The etch step *YF3 + *O + HF(g) + HF(g) → *YF3-F + *O-H + HF(g) (HF splitting its H-F bond over YF3 and O, with a second HF as the proton's relay) on fluorinated bixbyite-phase Y2O3(111), surface F density 9.3 nm⁻² (1.94 nm² supercell) was studied in r2SCAN+rVV10 (remark: the surface has many forms, and lower ones may exist), where its length of the new Y-F bond in the product equals 2.35 Å and its length of the new O-H bond in the product equals 1.06 Å.